First-principles data

Al–O bond cleavage in AlF$_{2}$(H$_{2}$O)-OAl(OH)$_{2}$(H$_{2}$O) (a cluster model of Al$_{2}$O$_{3}$) by H$_{2}$O$_{2}$ in aqueous solution with the reagent's O–O bond left intact, 3 additional explicit water molecules, 1 M etchant, pathway in which the metal first binds the incoming group by r²SCAN-D4/SMD//B3LYP-D4 (remark: this method missed its lab check; includes the metal's uptake of water; the metal may hold too few waters; forms with a further bridge, which can be much lower, were left out) -> free energy of the product complex with respect to the isolated reactants at 25 °C -4.2 kJ/mol
InGaZnO$_{4}$ in a low-density amorphous state at 4.75 g/cm³, O atom (bonded to 1 In and 2 Ga; 2.45 Å from the defect) at an O vacancy (charge 0; the missing O was bonded to 1 In and 2 Ga; nearest metals Ga at 1.5 Å, In at 1.9 Å, Ga at 2.7 Å, Zn at 3.2 Å and Zn at 3.3 Å) by HSE06 on r²SCAN geometries (remark: such values missed their lab check; a learned potential made the glass) -> ¹⁷O quadrupolar coupling constant C_Q 5.52 MHz
the gas-phase reaction SbH2F → SbH + HF by CCSD(T)//PBE0-D3(BJ) (remark: not checked against measurements) -> heat of reaction at 298 K (ΔH, negative if exothermic) 107.6 kJ/mol
Al vacancy on Al/Lu-terminated C15 Al2Lu(110), unreconstructed surface, lowest-energy termination by PBEsol + transition-state theory with r²SCAN vibrations (remark: the same calculation in r2SCAN missed its lab check on pure metals' adatoms; its lowest form is Al vacancy plus Al on Lu's site plus Lu on Al's site; this ideal face wouldn't be stable in equilibrium) -> log10 D$_{defect}$ (cm²/s) at 300 °C, ∥ [$\bar{1}$10] -10.3, log10 of the surface-layer thickness–diffusivity product for mass transport (δD, cm^3 s^-1), 100 °C, along [$\bar{1}$10], at exact stoichiometry -32.2, log10 of the surface-layer thickness–diffusivity product for mass transport (δD, cm^3 s^-1), 300 °C, along [$\bar{1}$10], at exact stoichiometry -24.2, log10 of the surface-layer thickness–diffusivity product for mass transport (δD, cm^3 s^-1), 400 °C, along [$\bar{1}$10], at exact stoichiometry -22.0
Br_Se point defect in suspended monolayer 1T-ZrSe$_{2}$ by dielectric-dependent range-separated hybrid r²SCAN (remark: a shallow level, mostly set by the cell's size; depends on the cell's size; such values missed their lab check) -> ε(0/+) − E$_{v}$ 1.30 eV, E$_{c}$ − ε(0/+) 0.52 eV, vacuum-referenced (+1/0) charge transition level -5.20 eV
slab of Pca2_1 ZrO$_{2}$(111) in contact on both sides with the (111) surface of short-circuited platinum electrodes, 6-cation-layer monodomain film, abrupt interfaces, face-centered cubic platinum strained to match, cubic fluorite as the polarization reference by HSE06 band edges on the r²SCAN+rVV10 line-up (remark: this method missed its lab check) -> E$_{C}$ − E$_{F}$ at the interface that the polarisation points away from 2.68 eV, Schottky barrier for electrons Φ$_{Bn}$ (P toward the contact) 2.59 eV, hole barrier height for polarization directed away from the interface 2.84 eV, hole Schottky barrier height with polarization pointing toward the interface 2.92 eV
erbium-doped tetragonal Hf$_{0.5}$Zr$_{0.5}$O$_{2}$ (space group P42/nmc) with Er on 6.25% of its cation sites and compensating vacancies on 1.56% of its O sites, epitaxial constraint: polar phase (001), biaxial strain -2%, orientation of lowest energy for this phase, 1 SQS, Hf$_{15}$Zr$_{15}$Er$_{2}$O$_{63}$ by r²SCAN (remark: the same calculation in r2SCAN+rVV10 missed its lab check) -> average clamped static dielectric constant 40.3, static ε$_{zz}$ at fixed strain, z along the film normal and the fourfold axis normal to z 51.7, smallest principal component of the clamped static dielectric tensor 20.4, intermediate principal static κ at fixed strain 46.8, maximum principal value of the clamped static dielectric tensor (constant strain) 53.8
α-Al2O3 (R-3c), Sn on Al's site, charge -1, no free-carrier scattering, 1e20 defects/cm³ by r²SCAN + T-matrix and Boltzmann transport (remark: this method missed its lab check on dopants that give free carriers; the defect's scattering is probably a little low; may not be converged in the phonon mesh) -> 300 K lattice thermal conductivity k$_{⊥c}$ 26.2 W/m·K, κ$_{ph}$(300 K) along c 27.0 W/m·K
a shorted capacitor of polar (Pca21) Hf0.5Zr0.5O2 (001) between W-ended WN(0001) electrodes, 8 cation planes thick, ordered alloy, NiAs-type WN strained to fit the film, abrupt single-domain model, polarization counted from cubic fluorite by r²SCAN+rVV10 (remark: not checked against measurements; the electrode is strained by up to 7.2%) -> electric field across the film thickness (negative when opposing the polarisation) -0.3 MV/cm
Ti(OiPr)4 adsorbed on hydroxylated monoclinic ZrO2(-111), with 4.5 bridging OH per nm², adsorbed as the whole molecule, 0.56 per square nanometre by r²SCAN+rVV10 (remark: a bond of the surface opens) -> d$_{min}$(O_ads-Zr_surf) 2.23 Å, d$_{min}$(Ti_ads-O_surf) 2.06 Å, smallest H-acceptor separation among surface-donated O-H···O hydrogen bonds 1.65 Å, maximum change in Ti–O bond length upon adsorption 0.213 Å, maximum change in C–O bond length upon adsorption 0.032 Å, largest C-C bond length change, adsorbed minus free molecule -0.010 Å
adsorbate-free Cu (111) facet, C atom (bonded to 2 H, N and C; one of 2 alike) of intact adsorbed ethylenediamine, at a coverage of 1.14/nm² by r²SCAN on r²SCAN+rVV10 geometries (remark: the hole is probably overscreened in this small cell) -> C Bader charge (core-hole state, incl. hole charge) -0.77 e, number of electrons gained by the adsorbate on core-hole formation from Bader analysis, which overestimates the charge transfer 0.47
amorphous HfO2 with 6.7 OH per nm², tetrakis(dimethylamido)zirconium adsorbed, 1.19 nm² cell by r²SCAN+rVV10 (remark: one patch of a glass that a learned potential made) -> change in the cell's dipole moment on adsorption (positive if its positive end points outward) 0.21 e Å, zero-point correction to the adsorption energy, ΔE$_{ZPE}$ 0.07 eV, harmonic entropy change of adsorption, ΔS$_{ads}$(250 °C, 1 bar) -228 J/(mol K)
amorphous SiO$_{2}$ after drying, with exposed, strained Si and a free OH coverage of 1.4 per nm², reaction [C4H9S]* + MoO2Cl2 → Cl* + [C4H9S]MoO2Cl at a full inhibitor layer of butanethiol (bound by BuSH → C4H9S* + H*; 0.7 per nm²), cell footprint 1.45 nm² by ωB97M-V//r²SCAN+rVV10 (remark: not checked against measurements; one patch of a glass that a learned potential made; the slab has a lower form) -> apparent activation energy relative to the separated reactants 0.37 eV, barrier height measured from the adsorbed state 1.11 eV, ΔE, separated reactants → adsorbed products -0.60 eV, E(separated products) − E(separated reactants) 0.26 eV
SnCl$_{2}$(NCO) + Cl⁻ channel of DEA to gaseous SnCl$_{3}$(NCO) by PBE0-D3(BJ)//ωB97X-D3(BJ) (remark: not checked against measurements) -> E$_{th}$ (thermochemical, 0 K) -0.01 eV
bare (110) face of molybdenum, inhibitor layer of tris(dimethylamino)(methyl)silane (bound by SiMe(NMe2)3 → SiC5H15N2* + C2H6N*), cell footprint 1.54 nm² by RPBE//r²SCAN+rVV10 (remark: r2SCAN+rVV10 missed its lab check on layers' densities and losses) -> ΔE per molecule added, θ = 0 → 0.7 nm⁻² -0.89 eV, ΔE per molecule added, θ = 0.7 → 1.3 nm⁻² 0.52 eV, ΔE per molecule added, θ = 1.3 → 2 nm⁻² 6.22 eV
interstitial O in amorphous In-Zn oxide (In:Zn = 5:1) by r²SCAN (remark: a learned potential made the glass; not checked against measurements, and a related check on crystals missed) -> site-to-site standard deviation of the 0/-2 thermodynamic transition level 0.16 eV, σ[ε(0/-2) − E$_{V}$] over sites 0.21 eV